{"compound": "Fe-Pd-Sn compound FePd₁₅Sn₄", "space_group": "P4/mmm, no. 123", "method": "r2SCAN with spin–orbit coupling", "orbital magnetic moment of iron with spins along the a axis [Bohr magnetons]": 0.059}